| crystal | system | functional | remark | result |
|---|---|---|---|---|
| bare C54-TiSi2(001) | surface Ti atom (bonded to H and 8 Si, and to Si of the adsorbate; level with the adsorbate-free surface's top heavy atom; one of 2 alike) beside reacted SiH3Cl (split into SiH3 (on Si and Ti) and Cl (on Ti)), coverage 0.64 per nm² | r²SCAN ΔSCF on r²SCAN+rVV10 geometries | its lab check passed, but had no case like this; the thin slab distorts; the surface is metastable, as it has a lower form; other products may be lower | Ti 2p3/2 BE shift from the substrate signal 0.53 eV; initial-state part of BE(Ti 2p3/2) − BE(substrate Ti 2p3/2) 0.86 eV; final-state contribution to the Ti 2p3/2 core-level shift relative to the substrate peak -0.33 eV |
| bare TiN(100) | surface Ti atom (bonded to 5 N, and to Si of the adsorbate; level with the adsorbate-free surface's top heavy atom) beside the adsorbed product of the step SiH3(NiPr2) → SiH3* + NiPr2*, coverage 0.86 per nm² | RPBE ΔSCF on r²SCAN+rVV10 geometries | its lab check passed, but had no case like this; the product may have lower forms | Ti 2p3/2 BE shift from the substrate signal 0.10 eV |